Simulation summary

Task: estimate the HSE06 result for LiFeBr2I2 (C2, no. 5) (remark: doubtful).
Answer: hole mass (harmonic mean over directions) 2.438 m_e

Q: What does r2SCAN+D3(BJ) give for BiAsSe3 (R3m, no. 160)?
A: The hole mass (harmonic mean over directions) is 0.722 m_e.